We ran r2SCAN ΔSCF on r2SCAN+rVV10 geometries on a surface Hf atom (bonded to 6 O, and to O of the adsorbate; 1.1 Å below the adsorbate-free surface's top heavy atom) beside reacted HCOOH (split into CHO2 (on Hf) and H (on O)) on hydroxylated m-HfO2(001) slab with 7.6 bridge-bonded OH per nm² of surface (θ = 0.95 nm⁻²) (remark: its lab check passed, but had no case like this; other products may be lower; less sure for a transition metal in a compound) and found that its Hf 4f7/2 chemical shift referenced to the substrate's own Hf 4f7/2 line is 0.42 eV, its Hf 4f7/2 CLS in the initial-state approximation, relative to the substrate peak is 0.19 eV and its final-state relaxation term in BE(Hf 4f7/2) − BE(substrate Hf 4f7/2) is 0.23 eV.
When a Hf atom (bonded to 4 O, and to Ru of the surface) of intact adsorbed Hf(OtBu)4 on pristine Ru(0001) (θ = 0.63 nm⁻²) is calculated with RPBE ΔSCF on r2SCAN+rVV10 geometries (remark: not checked against measurements; less sure for a transition metal in a compound), the core-level Hf 4f7/2 binding-energy shift (relative to Hf bonded to 4 O in gaseous Hf(OtBu)4, after adding the adsorbate-free surface's work function) is -0.69 eV.